## MnCo2Ir (I-4m2)
r2SCAN results
remark: the magnetic order is undecided
site magnetic moment (max.): 3.39 Bohr magnetons
magnetisation μ0M: 0.11 T
absolute spin polarisation at the Fermi level: 53 %
energy of the lowest non-ferromagnetic order relative to the ferromagnetic state: -2 meV per magnetic atom

## B20 RuGe
r2SCAN results
formation enthalpy: -0.26 eV/atom

## O1-NiO2
r2SCAN results
calculated smallest direct band-gap energy Eg,dir: 1.66 eV

## Nb10V14GaSn7H2 (Cmmm)
r2SCAN results
ρ: 7.71 g/cm³
energy above the convex hull of competing phases: 51 meV atom⁻¹
cohesion energy: 4.88 eV/atom
density of states at the Fermi level: 0.56 per eV per atom

## CdSn2As2 (I41/amd)
r2SCAN+rVV10 results
modulus of rigidity: 19 GPa
Young's modulus (Y): 51 GPa

## MnS2 (P42/nmc)
r2SCAN+rVV10 results
bulk modulus K: 26 GPa
experimental value: MnS2 (hauerite, Pa-3): bulk modulus = 76 GPa (static compression)

## Ta2MoFe6 (P63mc), double counting: fixed, bands: pbesol, kelvin: 600
PBEsol+DMFT at 600 K with a fixed double counting results
magnetic-ion contribution to the states at the poorer edge of the DMFT gap (0 if there is no gap or a wide band sets it): 0.00 %

## Ca2MnAl3 (P4332)
r2SCAN results
ρ: 2.84 g/cm³
energy above the convex hull of competing phases: 41 meV atom⁻¹
cohesion energy: 3.31 eV/atom
density of states at the Fermi level: 0.55 per eV per atom

## MgVN2 (R-3m), double counting: fixed, bands: r2scan, kelvin: 600
r2SCAN+DMFT at 600 K with a fixed double counting, paramagnetic results
energy gap from paramagnetic DMFT: 0.0 eV
correlation-induced mass enhancement calculated with DMFT: 1.38
Sommerfeld coefficient γ per formula unit from DMFT: 8.5 mJ/(mol K²)
largest PM-state long-lived site magnetic moment along one axis calculated with DMFT: 0.32 Bohr magnetons
maximum DMFT instantaneous local moment √⟨m_z²⟩: 1.67 Bohr magnetons

## Ti5Co2Pd13 (C2/m), (001) slab
r2SCAN results
work function: 4.80 eV

## TaFe3 (P4/mmm)
r2SCAN results
self-consistent anisotropy field Ba at the r2SCAN level: -9.7 T
self-consistent r2SCAN magnetic hardness parameter: 0.00
theoretical limit of the maximum energy product (self-consistent r2SCAN): 0 kJ/m³
magnetization μ_0M (r2SCAN): 1.31 T

## La2ScNiPt2C4 (Pm)
r2SCAN results
volume per atom: 16.3 Å³ per atom

## Zr4BN3 (Pm-3m)
r2SCAN results
formation enthalpy: -1.67 eV/atom

## RuSbS (P21/c), (001) surface
r2SCAN+rVV10 results
γ_surf: 1.43 J/m2

## Co2Sb2Se5 (P2/m)
r2SCAN+rVV10 results
volume per atom: 21.5 Å³ per atom

## Ru3Au5 (C2/m)
r2SCAN results
net magnetization: 0.00 Bohr magnetons per atom

## RuWO5 (Pnna)
r2SCAN+rVV10 results
formation enthalpy: -1.75 eV/atom

## LiAlMo4O8 (P63mc)
r2SCAN+U results
ρ: 5.75 g/cm³
energy above the convex hull of competing phases: 28 meV atom⁻¹

## Ba5Ti2Re2O13 (Cmcm)
r2SCAN results
net magnetization: 0.00 Bohr magnetons per atom

## Rh2Pd3Bi4 (Amm2)
r2SCAN+rVV10 results
net magnetization: 0.00 Bohr magnetons per atom

## cubic CoSe2, double counting: fixed, bands: r2scan, kelvin: 600
r2SCAN+DMFT at 600 K with a fixed double counting results
magnetic-ion contribution to the states at the poorer edge of the DMFT gap (0 if there is no gap or a wide band sets it): 0.00 %

## Ti2NiB3 (Pmmm), (109) slab, spin polarisation off
r2SCAN results
work function: 4.47 eV

## Na2MgSc2Te5 (P3m1)
r2SCAN results
net magnetization: 0.00 Bohr magnetons per atom

## CoTiMoS6 (R3m)
r2SCAN+rVV10 results
formation enthalpy: -0.94 eV/atom

## Sr2RhO5 (Pna21)
r2SCAN results
site magnetic moment (max.): 1.15 Bohr magnetons
magnetisation μ0M: 0.00 T
energy of the lowest non-ferromagnetic order relative to the ferromagnetic state: -6 meV per magnetic atom

## ScP (P63/mmc)
r2SCAN+rVV10 results
modulus of rigidity: 23 GPa
Young's modulus (Y): 62 GPa

## LuScVFe3 (R3m), (21-31) slab
r2SCAN results
γ_surf: 2.02 J/m2

## Lu3FeCo2C3 (P-4m2)
r2SCAN results
bulk modulus K: 138 GPa

## Rb2PbAc6SnTe6 (Fm-3m)
r2SCAN+rVV10, harmonic results
minimum optical phonon frequency at q = 0 (r2SCAN, imaginary given as negative): 39 cm^-1
largest vibrational wavenumber at the Brillouin-zone centre (r2SCAN, LO shift omitted): 140 cm^-1
ω_min at cell-doubling q-points (r2SCAN, negative if imaginary): 29 cm^-1
wavenumber of the largest imaginary mode at the r²SCAN level (written as negative, 0 if absent): 0 cm^-1
maximum phonon frequency (r2SCAN): 140 cm^-1
mode-averaged phonon frequency ω_avg from the r2SCAN meta-GGA: 85 cm^-1

## CoNi2Ge2 (Cmcm)
r2SCAN results
volume per atom: 12.2 Å³ per atom

## NaSrP (P4/nmm)
r2SCAN results
formation enthalpy: -0.96 eV/atom

## stannite-type Cu2CoGeS4
HSEsol results
calculated band gap Eg: 1.97 eV